Compound, Symmetry, Case, Functional, Remark, Result
orthorhombic GaVO4 (gallium orthovanadate), Cmcm, -, hybrid DFT (HSE06), -, mean electron mass 2.80 electron masses
cubic MnGa, Pm-3m, -, DFT (LDA), -, density of states within about 0.2 eV of the Fermi level 0.849 states/eV per atom; mean Fermi velocity 3.314 10⁵ m/s; spin polarisation near the Fermi level -69.84 %; largest spin moment on one atom 1.679 μB
rhombohedral In3Al2As3Sb2, R3m, -, PBE0, -, computed band gap 0.75 eV
WC-type molybdenum monophosphide, -, "+2.4% uniaxial strain along [1-100], other dimensions held", DFT (r2SCAN), -, "density of states within about 0.2 eV of the Fermi level 0.406 states/eV per atom; mean Fermi velocity 5.978 10⁵ m/s; energy relative to the unstrained cell 9.027 meV/atom; uniaxial stress, positive in tension 8.170 GPa"
TiVRu2Si4, P4/mmm, -, hybrid DFT (HSE06), -, computed band gap 0.00 eV
tetragonal Li2LaGaO4, I-42m, on the lattice of Li2LaAlO4, hybrid DFT (HSE06), -, lowest optical phonon at the zone centre (negative if imaginary) 173.6 cm⁻¹
monoclinic SnGeSi, C2/m, -, GFN1-xTB (tight binding), without LO-TO splitting, top optical phonon 443 cm⁻¹
rock-salt yttrium(III) nitride, -, -1.5% uniaxial strain along [001], DFT (PBEsol), -, "energy relative to the unstrained cell 3.505 meV/atom; uniaxial stress, positive in tension -5.192 GPa"
WSi, P4/nmm, +2% uniaxial strain along [100], r2SCAN+SOC, -, "density of states within about 0.2 eV of the Fermi level 0.228 states/eV per atom; mean Fermi velocity 4.426 10⁵ m/s; energy relative to the unstrained cell 4.906 meV/atom; uniaxial stress, positive in tension 5.695 GPa"
tetragonal W5NbAl2, P-4m2, -, hybrid DFT (HSE06), -, energy of formation -0.12 eV per atom
AgHg2GaTe4, I-42m, -, DFT (LDA), -, lowest optical phonon at the zone centre (negative if imaginary) 26.44 cm⁻¹
monoclinic HfSnSe4, C2/m, -, PBEsol+SOC, -, density of states within about 0.2 eV of the Fermi level 0.239 states/eV per atom
cubic CsRbV2N4, F-43m, -1% uniaxial strain along [110], DFT (r2SCAN), -, "energy relative to the unstrained cell 0.707 meV/atom; uniaxial stress, positive in tension -1.273 GPa"
tetragonal In2GaAsBi2, I-4m2, on the lattice of In2GaAsSb2, DFT (r2SCAN), -, mean distance to the nearest neighbour 2.663 Å; mean distance from the Bi site to its 4 nearest neighbours 2.757 Å
Ca4Pd, Pm-3m, -, DFT (PBEsol), -, bulk modulus 27 GPa
rhombohedral InGaAl3P5, R3m, -, AK13, -, hole mass (harmonic mean over directions) 0.475 m_e